Calculated properties

We ran HSE06 + transition-state theory with r2SCAN prefactors on the H_i defect in amorphous In-Ga-Sn-Zn oxide (In:Ga:Sn:Zn = 2:1:1:2) (145-atom supercell, sample 2) (remark: a learned potential made the glass; the activation energy is too high, to judge by measurements on In-Ga-Zn oxides) and found that its log10(D [cm²/s]) (q = +1, T = 100 °C) is -18.5, its log10(D [cm²/s]) (q = +1, T = 200 °C) is -14.8, its log10(D [cm²/s]) (q = +1, T = 300 °C) is -12.5 and its log10(D [cm²/s]) (q = +1, T = 400 °C) is -10.8.
When interstitial H in amorphous In-Ga-O with an In/Ga atomic ratio of 1/2 (180-atom supercell, sample 7) is calculated with HSE06 (relaxed in HSE06) + transition-state theory with r2SCAN prefactors (remark: a learned potential made the glass; the activation energy is too high, to judge by measurements), the log10(D [cm²/s]) (q = +1, T = 100 °C) is -20.1, the log10(D [cm²/s]) (q = +1, T = 200 °C) is -16.3, the log10(D [cm²/s]) (q = +1, T = 300 °C) is -13.8 and the log10(D [cm²/s]) (q = +1, T = 400 °C) is -12.0.
We ran DD-PBE0 + transition-state theory with r2SCAN prefactors on interstitial H in amorphous Ga-Zn-O with an Ga/Zn atomic ratio of 2/1 (168-atom supercell, sample 1) (remark: a learned potential made the glass; the activation energy is too high, to judge by measurements) and found that its log₁₀(D / cm² s⁻¹) at 100 °C for EF = E_CBM, including trapping at q = -1 is -30.1, its log₁₀(D / cm² s⁻¹) at 200 °C for EF = E_CBM, including trapping at q = -1 is -23.8, its log₁₀(D / cm² s⁻¹) at 300 °C for EF = E_CBM, including trapping at q = -1 is -19.7 and its log₁₀(D / cm² s⁻¹) at 400 °C for EF = E_CBM, including trapping at q = -1 is -16.8.
We ran DD-PBE0 + transition-state theory with r2SCAN prefactors on an O vacancy in amorphous In-Ga-Zn oxide (In:Ga:Zn = 2:1:2) (mean over samples) (remark: a learned potential made the glass; not checked against measurements) and found that its log10(D [cm²/s]) (q = +2, T = 100 °C) is -21.2.
We ran HSE06 + transition-state theory with r2SCAN prefactors on interstitial H in amorphous In-W-Zn oxide (In:W:Zn = 3:1:2) (155-atom sample no. 4) (remark: a learned potential made the glass; the activation energy is too high, to judge by measurements on In-Ga-Zn oxides) and found that its log10(D [cm²/s]) (q = +1, T = 100 °C) is -22.3, its log10(D [cm²/s]) (q = +1, T = 200 °C) is -18.0, its log10(D [cm²/s]) (q = +1, T = 300 °C) is -15.3 and its log10(D [cm²/s]) (q = +1, T = 400 °C) is -13.3.
When interstitial H in amorphous In-Si-O with an In/Si atomic ratio of 14/1 (152-atom supercell, sample 6) is calculated with HSE06 (relaxed in HSE06) + transition-state theory with r2SCAN prefactors (remark: a learned potential made the glass; the activation energy is too high, to judge by measurements on In-Ga-Zn oxides), the log10(D [cm²/s]) (q = +1, T = 100 °C) is -18.8, the log10(D [cm²/s]) (q = +1, T = 200 °C) is -15.0, the log10(D [cm²/s]) (q = +1, T = 300 °C) is -12.6 and the log10(D [cm²/s]) (q = +1, T = 400 °C) is -10.9.
When interstitial H in amorphous Ga-Zn-O with an Ga/Zn atomic ratio of 5/1 (174-atom supercell, sample 6) is calculated with DD-PBE0 + transition-state theory with r2SCAN prefactors (remark: a learned potential made the glass; the activation energy is too high, to judge by measurements), the log₁₀(D / cm² s⁻¹) at 100 °C for EF = E_CBM, including trapping at q = -1 is -30.1, the log₁₀(D / cm² s⁻¹) at 200 °C for EF = E_CBM, including trapping at q = -1 is -24.0, the log₁₀(D / cm² s⁻¹) at 300 °C for EF = E_CBM, including trapping at q = -1 is -19.9 and the log₁₀(D / cm² s⁻¹) at 400 °C for EF = E_CBM, including trapping at q = -1 is -17.0.
When interstitial H in amorphous In-Mg-O with an In/Mg atomic ratio of 5/1 (mean across samples) is calculated with DD-PBE0 + transition-state theory with r2SCAN prefactors (remark: a learned potential made the glass; the activation energy is too high, to judge by measurements on In-Ga-Zn oxides), the log₁₀(D / cm² s⁻¹) at 100 °C for EF = E_CBM, including trapping at q = -1 is -18.2, the log₁₀(D / cm² s⁻¹) at 200 °C for EF = E_CBM, including trapping at q = -1 is -14.7, the log₁₀(D / cm² s⁻¹) at 300 °C for EF = E_CBM, including trapping at q = -1 is -12.5 and the log₁₀(D / cm² s⁻¹) at 400 °C for EF = E_CBM, including trapping at q = -1 is -10.9.